Calculated properties

With rev-vdW-DF2, we obtain for Pt_1 on clean RuO₂(110) a shortest adatom–Ru bond length at the saddle point of the hop with the lowest activation energy of 2.32 Å, an adatom height at the transition state of the easiest hop, relative to the clean surface's outermost atom of 1.20 Å, a Bader charge at the transition state for the most favourable hop of -0.12 e and a magnitude of the adatom's Hirshfeld spin moment at the transition state of the lowest-barrier hop of 0.22 μ_B.

Calculations on a single Pd adatom at a type-A step edge (square microfacet) of Ru(0001) with DFT-PBEsol yield a distance to the nearest Ru atom at the step's foot of 2.60 Å, a Bader partial charge at the base of the step of -0.21 e and a size of the Hirshfeld local spin moment at the step foot of 0.00 μ_B.

With DFT-PBEsol, we obtain for the Co adatom on pseudomorphic 2 ML Ru/Rh(111) (remark: the added element's arrangement is assumed) a d(ad–Ru), shortest, most stable site of 2.33 Å, a height above the topmost atom of the clean surface at the most stable adsorption site of 1.69 Å, a Bader charge at the most stable site of 0.10 e, an unsigned Hirshfeld spin moment of the adatom in its ground-state adsorption site of 1.60 μ_B and a hcp−fcc hollow-site energy difference of -0.283 eV.